DFT results

Nb4AlC3 MAX phase, As at infinite dilution by r²SCAN -> enthalpy of solution of As substituting for C 2.16 eV, enthalpy of solution of As substituting for C at the solubility limit 3.33 eV, relaxation volume of As on the C site 13.5 Å³
CdZn3Se4 (P-43m), interstitial F by r2SCAN, against HSE06's band edges -> depth of the donor charge transition level from the CBM 1.85 eV, defect acceptor level above the valence band edge 0.24 eV, deepest defect energy level (above the VBM or below the CBM, whichever is closer) 0.24 eV